Within r²SCAN, a (110)-oriented Cu2InGaS4 surface (space group No. 82) is found to have a surface energy of 0.66 J/m2. The (101) surface of La2GeS (space group I41/amd) was studied in r²SCAN, where its work function equals 2.83 eV. CaHf4Se8 (space group No. 166) was studied in r²SCAN, where its spin polarisation of the current, negative for the minority spin equals 0.00 %, its lowest plasma frequency of any direction equals 1.23 eV, its highest plasma frequency of any direction equals 3.69 eV, its resistivity times mean free path equals 29.0 10⁻¹⁶ Ω m², its resistivity times mean free path, along the best axis equals 20.6 10⁻¹⁶ Ω m² and its resistivity times mean free path, along the worst axis equals 162.7 10⁻¹⁶ Ω m². BaYZn3GaO7 (space group P63mc) was studied in r²SCAN, where its net magnetic moment equals 0.00 μB/atom.